Crystal & Case & Functional & Remark & Result \\
\hline
α-quartz SiO2(10-10) surface with 7.6 vicinal Si-OH groups per nm² & etch step (*O)2SiF2 + HF(g) + HF(g) → (*O)SiF3 + *OH + HF(g) (HF breaking the Si-O back bond, with a second HF as the proton's relay; once the site has reacted with 1 HF), 1.31 nm² surface cell & HSE06-D3(BJ)//r2SCAN+rVV10 with a ωB97M-V cluster correction & not checked against measurements & co-adsorption energy of the two reactant molecules (negative if bound) -1.21 eV; energy of the separated products relative to the separated reactants 0.07 eV; energy of the adsorbed products relative to the separated reactants -0.17 eV \\
β-Si3N4(0001) with a mixed termination of 6.0 NH2 nm⁻² and 6.0 NH nm⁻² & etch step (*N)2(*NH)Si(OCH3) + HF(g) + H2O(g) → (*N)2SiF(OCH3)···*NH2 + H2O(g) (HF adding across the Si-N back bond (to *NH), with H2O as the proton's relay), 1.50 nm² surface cell & HSE06-D3(BJ)//r2SCAN+rVV10 with a CCSD(T) cluster correction & not checked against measurements & co-adsorption energy of the two reactant molecules (negative if bound) -1.29 eV \\